{"formula": "TiTa3", "sg": "Cmmm", "case": "on the lattice of TiMo3", "xc": "DFT-PBEsol", "density of states within about 0.2 eV of the Fermi energy [states/eV per atom]": 1.409, "average electron speed at the Fermi level [10⁵ m/s]": 3.965, "orientationally averaged unscreened plasma frequency [eV]": 7.420, "orientationally averaged ρλ figure of merit [10⁻¹⁶ Ω m²]": 4.827}
{"formula": "BeAu", "sg": "Pm-3m", "xc": "DFT-PBE", "density of states within about 0.2 eV of the Fermi energy [states/eV per atom]": 0.238, "average electron speed at the Fermi level [10⁵ m/s]": 13.09}
{"formula": "antifluorite Mg2Sn", "case": "+3% biaxial strain parallel to (001), zero out-of-plane strain", "xc": "PBE+SOC", "density of states within about 0.2 eV of the Fermi energy [states/eV per atom]": 0.107}
{"formula": "Hf2Pd", "sg": "I4/mmm", "case": "+0.5% biaxial strain in the (001) plane", "xc": "PBE+SOC", "density of states within about 0.2 eV of the Fermi energy [states/eV per atom]": 0.584, "average electron speed at the Fermi level [10⁵ m/s]": 4.844}